| Formula | Method | Remark | Log10 of the backward rate constant in s⁻¹ (300 °C, per site at unit coverages) |
|---|---|---|---|
| the reaction BN(CH3)2* → N(CH3)2* + B* on Mo(111) | harmonic transition-state theory on r2SCAN+rVV10//rev-vdW-DF2 | the same calculation in rev-vdW-DF2 missed its lab check on barriers; a lower minimum than the products' lies just after the saddle | 3.3 |
| surface reaction BH2N(C(CH3)(NCH3))(CH3)(ads) → BHN(C(CH3)(NCH3))(CH3)(ads) + H(ads) on Ru(10-15) | harmonic transition-state theory on rev-vdW-DF2 | this method missed its lab check on barriers; a bond is so stretched that an adsorbate may be little more than its pieces | 8.1 |